Calculated properties

When the gas-phase reaction WO2Br2 → WOBr2 + O is calculated with ωB97M(2)//PBE0-D3(BJ) (remark: not checked against measurements; a ground state's spin is unsure), the bond dissociation enthalpy (BDE) at 298 K is 689.6 kJ/mol.

When the reaction CCCHO* → CHCC* + O* on Rh(211) is calculated with RPBE//rev-vdW-DF2 (remark: not checked against measurements), the reaction energy for separately adsorbed reactants and products is -0.29 eV.

We ran HSE06 ΔSCF on r²SCAN+rVV10 geometries on a Si atom (bonded to C and 3 Cl, and to O of the surface) of intact adsorbed Si(nPr)Cl3 on hydroxylated monoclinic HfO2 (-111) facet with 2.3 terminal OH and 2.3 μ-OH groups per nm² (adsorbate coverage of 0.76 per nm²) (remark: not checked against measurements; at best metastable, as a reacted form is lower) and found that its core-level Si 2p3/2 binding-energy shift (relative to Si bonded to C and 3 Cl in gaseous Si(nPr)Cl3) is -0.86 eV.

When a H_i center in zincblende SeZn (space group F-43m, no. 216) (optimal growth conditions for doping, H at -0.71 eV on a chemical-potential scale where the pure element is 0) is calculated with r²SCAN with HSE06 band edges (remark: not checked against measurements), the defect formation energy ΔH_D,q (q = +1, E_F = E_V) is 0.82 eV, the defect formation energy ΔH_D,q (q = -1, E_F = E_V) is 4.12 eV and the formation energy with the Fermi level at midgap is 2.03 eV.

When Ru(0001), with a quarter layer of O in hcp hollows (2×2), after adsorbing 11.9 Cl per nm² (1.01 nm² cell) is calculated with r²SCAN+rVV10 (remark: a rebuilt layer, which a real surface needn't reach; this method missed its lab check on level shifts), the work function is 6.61 eV and the Δφ vs. the unmodified surface is 1.32 eV.

We ran r²SCAN-D4//ωB97X-D3(BJ) on the gas-phase dissociative electron attachment e⁻ + HfCl3(OtBu) → HfCl2(OtBu) + Cl⁻ (remark: not checked against measurements) and found that its 0 K thermochemical threshold energy is 1.74 eV.

When an In atom (bonded to 6 O; 3.39 Å from the defect) at interstitial H (charge -1; as a hydroxyl; nearest metals Ga at 2.4 Å, In at 2.6 Å, Ga at 2.9 Å, Ga at 3.0 Å and Ga at 3.1 Å) in amorphous In-Ga oxide (In:Ga = 1:1) is calculated with r2SCAN meta-GGA (remark: such values missed their lab check, which had only other elements; a learned potential made the glass; metals trap two of the electrons, and in HSE06 such forms are almost never as stable as charge +1; includes a lasting rearrangement of the glass), the ¹¹⁵In NMR quadrupolar coupling parameter C_Q is -186 MHz and the η (EFG) is 0.47.

We ran r²SCAN + one-dimensional multiphonon theory with HSE06 coupling on a N_O center in monoclinic Ga2O3 (O site in a shell of 3 Ga, mean radius 1.87 Å, charge states 0 and -1 with net moments of 1 μB and 0 μB respectively, the -1 state being metastable) (remark: other routes probably dominate; such values missed their lab check badly, and real capture can be far faster) and found that its direct multiphonon-emission cross section for conduction-band electron capture at 300 K, q = 0 is 5.2e-18 cm².

We ran RPBE//rev-vdW-DF2 on CCHCHCH(C)O* → CHCHC* + CCHO* on Ir(211) and found that its E_a from the adsorbed reactant is 0.67 eV.

We ran r²SCAN molecular dynamics on one impact of a neutral 56 eV Ar atom on (0001) surface of graphite (incident along the normal, aimed at a point 0.1 Å from the highest C atom, on a line that passes 0.10 Å from C at the top and 1.36 Å from C at the top, slab at 0 K, depths below the host's highest atom, negative above it) (remark: one trajectory, not a mean) and found that its distance from the projectile to the nearest atom at 31.7 fs is 2.16 Å, its distance from the projectile to the nearest atom at 70 fs is 2.04 Å, its distance from the projectile to the nearest atom at 90.1 fs is 2.40 Å, its distance from the projectile to the nearest atom at 104.1 fs is 2.96 Å, its distance from the projectile to the nearest atom at 117.2 fs is 3.41 Å and its distance from the projectile to the nearest atom at 130.4 fs is 3.76 Å.

We ran r2SCAN meta-GGA on yttrium-doped wurtzite AlN (33.3% of cation sites) ((0001) film, equibiaxial strain -1%, one SQS realization, cell contents Al32Y16N48) (remark: not checked against measurements) and found that its static dielectric tensor component ε_11 = ε_22 at constant strain (3 ∥ c) is 10.33 and its static dielectric constant along c at fixed strain is 13.24.

When (cyclopentadienyl)tris(dimethylamido)hafnium adsorbed on a full inhibitor layer of pyrrole (bound by pyrrole → C4H4N* + ½ H2; 4.7 per nm²) on bare W(110) (1.48 nm² cell) is calculated with rev-vdW-DF2//r²SCAN+rVV10 (remark: not checked against measurements), the molecular adsorption energy, E(surface + molecule) − E(surface) − E(molecule) is -0.93 eV.